compound & space group & functional & result \\
\hline
CdGa2In7N9O & Pmc2_1 & r²SCAN & mass density 6.77 g/cc; energy relative to competing phases 45 meV per atom; cohesive energy of the solid 3.78 eV per atom \\
ordered Sn0.125Ge0.75Si0.125 & I-42m & r²SCAN & mass density 5.09 g/cc; energy relative to competing phases 28 meV per atom; cohesive energy of the solid 3.87 eV per atom \\
AsBr2Y2 & R-3m & LDA & mass density 5.24 g/cc; energy relative to competing phases -70 meV per atom; electronic DOS g(EF) 0.25 per eV per atom \\
PtSb2Te5 & P-3m1 & r2SCAN+rVV10 & E_f -0.21 eV per atom \\